compound, case, theory, remark, result
amorphous phase of GeSe2, "reaction Ge-Se + NH3 → Ge-NH2 + H-Se of one molecule with one Ge-Se bond, one bond selected for low ETS, r = 2.37 Å, CN(attacked Ge) = 4 Se, CN(leaving Se) = 2 Ge, θ(Ge–Se–Ge) = 101°", r²SCAN+rVV10, a learned potential made the glass; a higher saddle may lie on the way, zero-point correction to the transition-state energy (relative to the free gas and the empty glass) -0.05 eV
α-cristobalite SiO2(101) with 4.9 single silanols per nm², "gain peak (mostly the antisymmetric deformation of CH3 bonded to O) in the infrared difference spectrum (after less before, reacting groups only, field normal to the surface, 20 cm-1 line width) of the step Hf-O-H* + Ti(OMe)4 → Hf-O-Ti(OMe)3* + MeOH (earlier: HfCl4 binds at O-H and loses Cl as HCl, then H2O replaces the grafted group's Cl with OH, releasing HCl (three times)), 1.6 nm² cell", r²SCAN+rVV10, such values missed their lab check in r2SCAN+rVV10; the product may have lower forms, harmonic wavenumber 1475 cm-1
otherwise H-covered 4H-SiC(000-1), "reaction B(CH3)3(g) → B(CH3)2* + CH3* (dissociative adsorption) at two neighbouring top atoms (bare C and bare C), 0.98 nm² cell", HSE06-D3(BJ)//r²SCAN+rVV10, not checked against measurements, reaction energy (from the separated reactants to the product) -3.88 eV
Si-O bond cleavage in the borosilicate glass cluster model Si(OH)3-OB(OH)2 by HF together with HCl in aqueous solution, "3 extra explicit H2O, [preassociated etchant] = 1 M, associative mechanism", PBE0-D3(BJ)/SMD//B3LYP-D4, this method missed its lab check, "Gibbs energy of the reactant complex relative to the separated reactants (25 °C) 12.8 kJ/mol; Gibbs energy of the first transition state relative to the separated reactants (Si-F forms and H transfer, 25 °C) 54.4 kJ/mol; Gibbs energy of the first intermediate relative to the separated reactants (adduct, 25 °C) 27.3 kJ/mol; Gibbs energy of the second transition state relative to the separated reactants (H transfer, 25 °C) 34.8 kJ/mol; Gibbs energy of the second intermediate relative to the separated reactants (adduct, 25 °C) 28.2 kJ/mol; Gibbs energy of the third transition state relative to the separated reactants (Si-O breaks, 25 °C) 30.5 kJ/mol"